Formula & Symmetry & System & Functional & Remark & Formation energy E$_{f}$ [eV] \\
\hline
TiNb$_{4}$TaC$_{6}$ & P1 & neutral C vacancy (next to 4 Nb and 2 Ta), supercell size: 36 atoms, reference: pure elements & LDA & doubtful: it includes the strain energy of another functional's geometry & 0.39 \\
ZrSHCl & R3m & neutral Cl self-interstitial, supercell size: 28 atoms, reference: pure elements & rev-vdW-DF2 & - & 2.60 \\